Computed values

1. Si(100)-(2×1), with one F on each dimer atom, one impact of a neutral 25 eV Xe atom, incident along the normal, on a line that passes 1.31 Å from Si 2.5 Å below the top and 0.63 Å from Si 3.9 Å below the top, slab at 0 K, depths below the host's highest atom, negative above it: r2SCAN molecular dynamics (remark: one trajectory, not a mean) slab kinetic energy at 67.5 fs 1.69 eV, slab kinetic energy at 79.6 fs 1.42 eV, slab kinetic energy at 96.1 fs 2.62 eV, slab kinetic energy at 135.1 fs 5.19 eV, slab kinetic energy at 297.1 fs 5.66 eV, slab kinetic energy at 507.1 fs 4.69 eV